Simulation summary

clean Ru(0001) single-crystal surface, ordered monolayer of the carboxylic acid C11H5F17O2 (R-COOH → RCOO* + ½ H2, R = 1H,1H,2H,2H-perfluorodecyl), 3.17 molecules per nm², 2 per cell | r²SCAN+rVV10 on rev-vdW-DF2 geometries (remark: this kind of calculation missed its lab check; such changes were mostly too negative) | work function change upon coating -0.07 eV
isolated system of one neutral calcium atom and one neutral tellurium atom, lowest electronic state found, the interaction energy over the bare nuclei's repulsion | scalar-relativistic r²SCAN (remark: not checked against measurements) | screening function at r = 1.2 Å 0.00671 | screening function at r = 1.3 Å 0.00495 | screening function at r = 1.4 Å 0.00367 | screening function at r = 1.5 Å 0.00270 | screening function at r = 1.6 Å 0.00197 | screening function at r = 1.8 Å 0.000911
4H-SiC [P6₃mc, hexagonal], I atom occupying a C lattice site, 4H polytype, hexagonal (h) C site, charge +3, no free-carrier scattering, averaged over directions | HSE06 (partly with r²SCAN force constants) + T-matrix and Boltzmann transport (remark: the same calculation in r2SCAN missed its lab check on dopants that give free carriers; the defect's scattering is probably a little low; rough, as it's largely extrapolated to long waves; from a small supercell, whose images affect the defect strongly) | phonon thermal conductivity at room temperature and a defect density of 1 × 10²¹ cm⁻³ 45.0 W/m-K
amorphous HfO₂ surface at a coverage of 6.7 OH per nm², Si atom (bonded to O and 3 C) of intact adsorbed SiMe3(OEt), coverage 0.84 per nm² | HSE06 ΔSCF on r²SCAN+rVV10 geometries (remark: its lab check passed, but had no case like this; one small patch, and a learned potential made the glass) | binding energy Eb of the silicon 2p3/2 level with respect to the vacuum level of the surface without adsorbates (calibrated to one measured line) 105.86 eV
a shorted capacitor of tetragonal (P4mm) BaTiO3 (001) between RuO2-ended SrRuO3(001) electrodes, 17 cation planes thick, ending in BaO, at -3% biaxial strain, cubic perovskite SrRuO3 strained to fit the film, abrupt single-domain model, at the interface that the polarization points away from | r²SCAN+rVV10 (remark: not checked against measurements) | surface density of contacts between the film's O and the electrode's Ru 6.8 per nm² | closest O(film)···Ru(electrode) contact 1.97 Å | average contact length d_avg from oxygen in the film to ruthenium in the electrode 1.97 Å | surface density of contacts between the film's Ba and the electrode's O 27.0 per nm² | closest Ba(film)···O(electrode) contact 2.94 Å | average contact length d_avg from barium in the film to oxygen in the electrode 2.94 Å
diamond cubic Si, Cu substitutional, charge +1, spin 1, about C3v symmetry, nucleus: Si with 3 Si at 2.35 to 2.36 Å and 1 Cu at 2.42 Å, 2.42 Å from the atom with the most spin | HSE06 (remark: the ground state is unsure; rough, as it's sensitive to the k-mesh; the isotropic part lacks core polarization) | ²⁹Si Fermi contact term -6.35 MHz | anisotropic HF interaction constant b for ²⁹Si (defined by A∥ = a + 2b) -1.81 MHz
H₂S/a-SiO₂ (dried surface, strained exposed Si, 1.4 free OH nm⁻²), coverage 0.69 per nm², intact | r²SCAN+rVV10 (remark: one small patch, and a learned potential made the glass; the surface is metastable, as it has a lower form) | surface deformation energy 0.60 eV | adsorbate deformation energy 0.00 eV | interaction term of the adsorption energy, with adsorbate and surface in their deformed geometries -1.10 eV | E_ads,nl (nonlocal dispersion part of the adsorption energy) -0.13 eV | change in zero-point energy upon adsorption 0.10 eV | highest harmonic wavenumber of the adsorbate 2694 cm⁻¹
atomic Cl adsorbed on bare cubic TaN(100), distorted, coverage 0.65 per nm² | r²SCAN+rVV10 (remark: this method missed its lab check; the thin slab distorts; the surface is metastable, as it has a lower form) | energy of adsorption, negative when adsorption is favorable -4.56 eV | ΔE_ads relative to ½ Cl₂(g) -3.26 eV
(101̄0) surface of GaN with one OH bonded to each outermost gallium atom and one H to each outermost nitrogen atom, etch step *Ga + *OH + HF(g) + H2O(g) → *Ga-F + H2O(g) + H2O(g) (HF turning OH into H2O, with H2O as the proton's relay), 0.99 nm² cell | transition-state theory on rev-vdW-DF2//r²SCAN+rVV10 (remark: not checked against measurements; the products lie above the transition state) | log base 10 of the per-second reaction rate constant of the adsorbed species at 25 °C 9.2 | log base 10 of the per-second reaction rate constant of the adsorbed species at 250 °C 10.5 | log base 10 of the per-second reaction rate constant of the adsorbed species at 600 °C 11.1
clean (111) facet of Cu, reaction [C2H3O2]* + Zr(NMe2)4 → NMe2* + [C2H3O2]Zr(NMe2)3* (Zr(NMe2)4 = tetrakis(dimethylamido)zirconium) at a full inhibitor layer of acetic acid (bound by AcOH → C2H3O2* + ½ H2; 6.7 per nm²), less one molecule per cell,, 1.48 nm² cell, gas at 10 Pa | transition-state theory on rev-vdW-DF2//r²SCAN+rVV10 (remark: not checked against measurements; from a constrained structure, not a true saddle; the top may be a constrained point on the way into the layer; with estimated vibrations) | log10[k(250 °C)/s⁻¹] for the adsorbed precursor state reacting 5.1
monoclinic Ga₂O₃, interstitial Fe diffusion, path: the lowest for long-range travel along one line, charge +2 | r2SCAN (remark: not checked against measurements) | migration energy barrier 0.28 eV
Si–O scission in Si(OH)F₂-OH by H₃PO₄(aq), 3 further explicit waters, etchant at 1 mol/L, associative path | LC-ωPBE-D3(BJ)/SMD//B3LYP-D4 (remark: this method missed its lab check) | ΔG of the product complex vs. separated reactants (25 °C) 17.5 kJ/mol
bulk tetragonal MoSi2, stress-free | r²SCAN+rVV10 (remark: not checked against measurements) | lattice constant a 3.198 Å | lattice constant c 7.811 Å
gas-phase dissociative electron attachment e⁻ + Se2 → Se⁻ + Se, parent molecule: diselenium | ωB97M-V//ωB97X-D3(BJ) (remark: not checked against measurements) | 0 K thermochemical limit for the reaction 1.16 eV
amorphous InGaZnO4 (cooled at 270 K/ps), In atom (neighbours O at 2.10, 2.13, 2.15 and 2.17 Å; nearest metal Zn at 3.15 Å; 1.93 Å from the defect) with the most spin in its sphere at an O vacancy (charge +1; the missing O was bonded to 2 In, 1 Ga and 1 Zn; nearest metals In at 1.9 Å, Zn at 2.3 Å, In at 2.8 Å, Ga at 3.3 Å and Ga at 3.4 Å) | r2SCAN (remark: not checked against measurements; a learned potential made the glass; it may ionize in a larger cell; this method's Ga and In couplings were 30 to 70% too small in two measured radicals; the isotropic part lacks core polarization; this form is never the stable one in HSE06) | isotropic hyperfine interaction with the indium-115 nucleus 4506 MHz | principal ¹¹⁵In hyperfine coupling constant of least magnitude 4429 MHz | A_mid(¹¹⁵In) (hyperfine principal value of intermediate magnitude) 4435 MHz | principal value of A(¹¹⁵In) with the largest magnitude 4654 MHz
gas-phase dissociative electron attachment e⁻ + PhCF3 → C7H5F2⁻ (SMILES F[C](F)c1ccccc1) + F, parent molecule: trifluoromethylbenzene | r²SCAN-D4//ωB97X-D3(BJ) (remark: not checked against measurements) | 0 K thermochemical limit for the reaction 3.97 eV
SiH(NMe2)3 adsorbed on β-Si3N4(0001) with 6.0 NH2 and 6.0 NH per nm², coverage 0.67 per nm², intact | r²SCAN+rVV10 | net charge of the adsorbed species by Bader partitioning 0.01 e | adsorption-induced change in vacuum level, ΔE_vac -0.06 eV
aqueous cleavage of the Si-As bond of Si(OH)3-AsH2 (a cluster model of arsenic-doped silicon) by OH⁻, 3 further explicit waters, etchant at 1 mol/L, associative path | LC-ωPBE-D3(BJ)/SMD//B3LYP-D4 (remark: this method missed its lab check) | ΔG‡(25 °C, largest rise from reactants or any earlier minimum) 57.4 kJ/mol | decadic logarithm of the Eyring–Polanyi rate per bond in s⁻¹ at 25 °C with etchant at 1 mol dm⁻³ 2.7
decomposition of adsorbed Mo((CH₃)₃CNH)(NH₂) to adsorbed Mo(NH₂) and (CH₃)₃CNH on the (001) surface of β-Mo₂N terminated by molybdenum and nitrogen | RPBE//rev-vdW-DF2 (remark: this method puts whole depositions too far uphill; the program warned about an electronic state) | ΔrE for separately adsorbed species 1.13 eV
gas-phase dissociative electron attachment e⁻ + SiMe2(SMe) → SiMe2 + SMe⁻ | ωB97M-V//ωB97X-D3(BJ) (remark: not checked against measurements) | 0 K thermochemical limit for the reaction 0.76 eV
interstitial C at the coincidence interface of Si-terminated CoSi2(111) with bcc Ta(110), one solute atom per 1.22 nm², matched at 5:8 surface cells, rotated by 24.7°, Ta strained by 0.5% and -1.5% | RPBE (remark: the same calculation in r2SCAN missed its lab check; an idealized interface, with no sites tried inside the Ta; the conductor would break within itself first) | ΔW_sep per solute atom (Rice-Wang), solute on the CoSi₂ fracture surface, negative for embrittlement 2.13 eV
gas-phase dissociative ionization e⁻ + GeMe3(NHtBu) → GeMe2(NHtBu) + CH3⁺ + 2 e⁻ | PBE0-D3(BJ)//ωB97X-D3(BJ) (remark: not checked against measurements) | 0 K thermochemical limit for the reaction 13.18 eV
the gas-phase dissociation RuH2Cl2⁻ → RuH2Cl + Cl⁻ | ωB97M-V//ωB97X-D3(BJ) (remark: not checked against measurements; a species has a lower, rearranged form) | ΔE of dissociation at 0 K 2.85 eV
gaseous ZrF(NH2), name: amidofluorozirconium | PBE0-D3(BJ)//ωB97X-D3(BJ) (remark: the singlet is spin-contaminated, so the true gap may differ much; a ground state's spin is unsure) | ΔE_elec(singlet − triplet) 0.10 eV
conversion of adsorbed Hf(NH₂)Cl₃ to adsorbed Hf(HCl)(NH)Cl₂ on the Hf/N-terminated HfN(100) surface | r²SCAN+rVV10//rev-vdW-DF2 (remark: the same calculation in rev-vdW-DF2 missed its lab check; the program warned about an electronic state) | activation energy from the adsorbed reactant 3.20 eV
A-La₂O₃, H interstitial defect, charge +1, Cs symmetry | r2SCAN (remark: the structure may be metastable in r2SCAN) | H-O bond distance at the defect site 0.972 Å | d(H···O) from the defect H to the closest acceptor it faces 2 Å | net spin magnetic moment 0 Bohr magnetons
Mo(c-CCHCHCHCH)(CO)₂(NO) adsorbate on the (321) facet of Mo | rev-vdW-DF2 | longest C–O bond in the adsorbed species 1.32 Å | molybdenum–oxygen bond length in the adsorbate 2.18 Å | molybdenum–nitrogen bond length in the adsorbate 2.11 Å | nitrogen–oxygen bond length in the adsorbate 1.37 Å
reaction Rh(C2H4)2(Cp)* + H* → Rh(C2H4)2* + CpH* on Al/Rh-terminated RhAl(110) | harmonic transition-state theory on optB88-vdW//rev-vdW-DF2 (remark: the same calculation in rev-vdW-DF2 missed its lab check on barriers; the path may rise further; only an estimate, as no saddle converged) | log10 of the site-normalized forward rate constant in s⁻¹ at unit coverages, 200 °C 1.2 | log10 of the site-normalized forward rate constant in s⁻¹ at unit coverages, 300 °C 3.2 | log10 of the site-normalized forward rate constant in s⁻¹ at unit coverages, 400 °C 4.6 | log10(k_rev/s⁻¹) at 300 °C, per site at unit coverages -8.4
corundum (Al₂O₃), complex of a C atom occupying an O lattice site and a C atom occupying an O lattice site, charge -2 | r2SCAN | net Bader charge of one aluminum atom located 2.6 Å from the centre of the defect 2.48 e | net Bader charge of one oxygen atom located 3.1 Å from the centre of the defect -1.69 e | net Bader charge of one aluminum atom located 3.1 Å from the centre of the defect 2.50 e | O Bader charge (mean of 2 atoms, 3.5 Å from defect centre) -1.68 e
tetragonal ZrO₂ in P42/nmc with Y at 12.5% and Ti at 6.25% of the cation sites and O vacancies at 3.12% of the O sites for charge neutrality, stress-free, one quasi-random Zr26Y4Ti2O62 cell | r²SCAN+rVV10 (remark: not checked against measurements; the tetragonal cell is distorted, and is tetragonal only on average; the cell is held, and may deform if free) | orientationally averaged ε∞ 5.02
non-crystalline In–Ga–Zn oxide with [In]:[Ga]:[Zn] = 1:1:4, Zn atom (bonded to 4 O; 3.16 Å from the defect) at interstitial H (charge +1; as a hydroxyl; nearest metals Zn at 2.3 Å, Ga at 2.4 Å, Ga at 2.7 Å, Zn at 2.8 Å and Zn at 3.2 Å) | r2SCAN (remark: not checked against measurements; a learned potential made the glass; includes a lasting rearrangement of the glass; without the cell's charged background, about 0.2 eV higher per unit of positive charge; with the core hole its sign may differ) | Zn 1s binding energy shift without final-state effects, relative to the Zn average in the defect-free film -0.10 eV | initial-state contribution to the Zn 1s binding energy shift, referenced to the same atom with no defect present -0.03 eV
the gas-phase dissociative electron attachment e⁻ + SiH3(OCH2CF3) → SiH2(OCH2CF3) + H⁻ | ωB97M-V//ωB97X-D3(BJ) (remark: not checked against measurements) | 0 K thermochemical limit for the reaction 3.19 eV